| Crystal | Space group | Method | Remark | Result | experimental value |
|---|---|---|---|---|---|
| body-centered cubic elemental rubidium | - | PBE | from a calculation that gave no moduli | single-crystal elastic constant C11 3.1 GPa; single-crystal elastic constant C12 2.6 GPa; single-crystal elastic constant C13 2.6 GPa; single-crystal elastic constant C33 3.1 GPa; single-crystal elastic constant C44 2.0 GPa; single-crystal elastic constant C66 2.0 GPa | C11 = 2.96 GPa (single crystal, 298 K), C12 = 2.44 GPa (single crystal, 298 K), C44 = 1.71 GPa (cubic, single crystal, 170 K) |
| LaAuSb₂ | P4/nmm | SCAN | - | single-crystal elastic constant C11 120 GPa; single-crystal elastic constant C12 47.4 GPa; single-crystal elastic constant C13 54.9 GPa; single-crystal elastic constant C33 87.9 GPa | - |
| Cs | Im-3m | MS2 | from a calculation that gave no moduli | single-crystal elastic constant C11 2.2 GPa; single-crystal elastic constant C12 1.8 GPa; single-crystal elastic constant C13 1.8 GPa; single-crystal elastic constant C33 2.2 GPa | C11 = 2.47 GPa (bcc, single crystal, 78 K), C12 = 2.16 GPa (bcc, C' extrapolated to 4.2 K from 63-78 K data) |